First-principles data

HgBe4Te5 (No. 5) was studied in r²SCAN, where its shear modulus equals 34 GPa and its Young's modulus equals 84 GPa.
W2Si (No. 129) was studied in r²SCAN, where its shear modulus equals 177 GPa and its Young's modulus equals 439 GPa.
Within r2SCAN+rVV10, AsPSe3 (No. 14) is found to have a shear modulus of 12 GPa and a Young's modulus of 31 GPa.
Within r²SCAN, beta-thallium triborate is found to have a shear modulus of 17 GPa and a Young's modulus of 41 GPa.